Simulation summary

Calculations on the mean line of the regular Ga atoms inside the In0.5Ga0.5P in a stack of pseudomorphic In0.5Ga0.5P/GaAs(001) with HSE06 ΔSCF (remark: one small model of the interface; the alloy is an ordered stand-in; includes this model's interface dipole) yield a Ga 2p binding energy shift relative to the average inside the GaAs layer of 0.17 eV.
With HSE06 on r²SCAN geometries, we obtain for an H atom (neighbours Zn at 1.62 Å (which has 3 O), Zn at 1.84 Å (4 O); nearest O at 2.38 and 2.72 Å) at an O vacancy holding two H (charge 0; as two H on metals; the missing O was bonded to 2 In, 1 Ga and 1 Zn; nearest metals In at 2.1 Å, In at 2.1 Å, Ga at 2.3 Å, Zn at 2.8 Å and Ga at 3.3 Å) in amorphous In-Ga-Zn-O (In:Ga:Zn = 3:1:2) (remark: such values missed their lab check, which had only other elements; a learned potential made the glass; includes a lasting rearrangement of the glass) a nuclear quadrupole coupling constant C_Q of ²H of 0.055 MHz and an asymmetry ηQ of the quadrupole coupling tensor of 0.39.
With DFT (LDA), we obtain for P21/c Hf0.5Zr0.5O2 co-doped with 6.25% Sc on the cation sublattice and 3.12% F on the anion sublattice (no applied stress, one SQS realization with cell contents Hf15Zr15Sc2O62F2) (remark: not checked against measurements) a shortest edge length of the pseudo-cubic unit cell of 5.072 angstrom, a middle pseudocubic lattice parameter of 5.151 angstrom and a max(apc, bpc, cpc) of 5.232 angstrom.
Calculations on ZrO2:Mg (Pca2₁, 9.38% cation-site substitution, 4.69% of O sites vacant for charge balance) (zero stress, single Zr29Mg3O61 SQS, homogeneous polarization switching via the tetragonal phase) with HSE06 on r²SCAN+rVV10 geometries (remark: not checked against measurements; a more distorted form of the stress-free polar phase is lower; probably an upper bound) yield a switching barrier Eb of 17.0 meV per formula unit.
Calculations on the reaction O-H* + SiCl4 → O-SiCl3* + HCl (first ligand exchange) on OH-functionalized Si(100)-(2×1) with one OH/H pair on each dimer, identically oriented throughout the row (simulation box cross-sectional area: 1.18 nm2) with transition-state theory on HSE06-D3(BJ)//r²SCAN+rVV10 with a ωB97M-V cluster correction (remark: r2SCAN+rVV10 missed its lab check on barriers) yield a decadic logarithm of the rate of passage over the barrier (s⁻¹ per empty site) starting from gas at 1 Torr and 100 °C of -2.1, a decadic logarithm of the rate of passage over the barrier (s⁻¹ per empty site) starting from gas at 1 Torr and 200 °C of -1.6, a decadic logarithm of the rate of passage over the barrier (s⁻¹ per empty site) starting from gas at 1 Torr and 300 °C of -1.2, a decadic logarithm of the rate of passage over the barrier (s⁻¹ per empty site) starting from gas at 1 Torr and 400 °C of -0.9, a decadic logarithm of the unimolecular rate constant (s⁻¹) for reaction of the adsorbed complex at 100 °C of 4.1 and a decadic logarithm of the unimolecular rate constant (s⁻¹) for reaction of the adsorbed complex at 200 °C of 5.7.
Calculations on anatase TiO2 with 2 Er for Ti and 1 O vacancy in 8 formula units (lowest arrangement found, stress-free, space group P1, the ideal anatase cell's axes a ≤ b, single domain at 0 K and fixed strain) with r²SCAN+rVV10 with PBEsol's Born charges and ε∞ (remark: this method missed its lab check; the anatase cell is probably only metastable; the anatase cell is partly reconstructed) yield a smallest principal value of the zero-frequency dielectric tensor of 14.8, an intermediate principal static dielectric constant of 22.8 and a largest principal static dielectric constant of 23.9.
Calculations on wurtzite GaN with Sc on 33.3% of the cation sites, with the dopants confined to every second basal plane (stress-free, Ga32Sc16N48 cell, uniform polarization reversal through the layered hexagonal structure) with DFT (PBEsol) (remark: not checked against measurements) yield a switching barrier Eb of 197.9 meV per formula unit and an energy difference between the reversed and initial states at fixed dopant positions of 0.2 meV per formula unit.
Calculations on the 13 O atoms (those within 4 Å of the defect) at an O vacancy (charge 0; the missing O was bonded to 3 In; nearest metals In at 1.8 Å, In at 1.9 Å, In at 2.3 Å, Zn at 3.1 Å and Zn at 3.2 Å) in amorphous In-Zn-O with In:Zn = 1:5 with DFT (r2SCAN) (remark: not checked against measurements; a learned potential made the glass) yield an average initial-state O 1s BE shift vs. the same atoms in the defect-free cell of 0.02 eV.
With r²SCAN ΔSCF on r²SCAN+rVV10 geometries, we obtain for a C atom (in a molecule with no bond to the surface; bonded to H and 2 N; C-N 1.32 to 1.36 Å) of intact adsorbed 1,2,4-triazole on a-SiO2 (4.1 OH/nm²) (surface coverage 0.69 nm⁻²) (remark: not checked against measurements; one small patch, and a learned potential made the glass; the surface is metastable, as it has a lower form) a core-level C 1s binding-energy shift (relative to C bonded to H and 2 N in gaseous triazole, 1.32 and 1.36 Å from its heavy neighbours) of 0.23 eV, an initial-state part of the C 1s shift (relative to C bonded to H and 2 N in gaseous triazole, 1.32 and 1.36 Å from its heavy neighbours) of 1.06 eV and a final-state (screening) part of the C 1s shift (relative to C bonded to H and 2 N in gaseous triazole, 1.32 and 1.36 Å from its heavy neighbours) of -0.83 eV.
Calculations on an O atom (neighbours Zn at 1.90 Å (which has 4 O), Zn at 1.91 Å (4 O), Zn at 1.97 Å (4 O); 3.0 Å from the defect) at an O vacancy holding one H (charge -1; as H on metal; the missing O was bonded to 2 Ga and 1 Zn; nearest metals Ga at 1.6 Å, Zn at 2.0 Å, In at 3.0 Å, Zn at 3.2 Å and Zn at 3.4 Å) in amorphous In-Ga-Zn oxide (In:Ga:Zn = 1:1:2) with LAK on r²SCAN geometries (remark: such values missed their lab check; a learned potential made the glass; it may ionize in a larger cell; metals trap two of the electrons, and in HSE06 such forms are almost never as stable as charge +1; includes a lasting rearrangement of the glass) yield an oxygen-17 quadrupolar coupling C_Q of 4.46 MHz and an asymmetry ηQ of the quadrupole coupling tensor of 0.37.
Calculations on the gas-phase ion-pair formation e⁻ + Se(OMe)2 → Se(OMe)⁻ + OCH3⁺ (rearranged) + e⁻ with r²SCAN-D4//ωB97X-D3(BJ) (remark: not checked against measurements) yield a 0 K thermochemical threshold energy of 7.92 eV.
Calculations on a Ga atom (neighbours O at 1.85, 1.89, 1.92, 1.95 and 2.28 Å; nearest metal Zn at 3.05 Å) in amorphous In-Ga-Zn-O (In:Ga:Zn = 2:1:1) (defect-free quenched configuration #4) with DFT (r2SCAN) (remark: not checked against measurements; a learned potential made the glass) yield an initial-state chemical shift of the Ga 1s binding energy from its mean in the defect-free film of 0.23 eV.